Calculated properties

r2SCAN run on K3OCl (Pnma, #62) finished: bulk elastic modulus = 23 GPa